Calculated properties

ωB97X-D3(BJ) gives the gas-phase protolysis RhCl2F + HF → RhClF2 + HCl a R_Rh–Cl (reacting bond in reactant 1) of 2.16 Å, a Mayer bond order of the first reactant's reacting rhodium–chlorine bond of 1.14, a Hirshfeld charge of Rh in the first reactant of 0.56 e, a bond distance d(H–F) (reactant 2, reacting bond) of 0.93 Å and a Mayer bond order (MBO) of the reactive H–F bond in the second reactant of 0.97.